| Compound | Symmetry | Method | Result |
|---|---|---|---|
| YTiO3 | Cc | r2SCAN+U | energy above the convex hull 43 meV/atom; density ρ 4.81 g/cm³ |
| LaNiPN | P4/nmm | r2SCAN | volume-normalized absorption cross section of a small nanosphere in water (400–700 nm) 11 μm²/μm³; volume-normalized absorption cross section of a small nanosphere in water (700–1350 nm) 11 μm²/μm³ |
| tetragonal CePt2Al2 | P4/nmm | r2SCAN | magnetization M 0.00 Bohr magnetons per atom |
| monoclinic Cu6Sn5 | - | r2SCAN | elastic constant C11 160 GPa; elastic constant C12 63.8 GPa; elastic constant C13 60.1 GPa; elastic constant C22 156 GPa; elastic constant C23 66.9 GPa; elastic constant C33 146 GPa |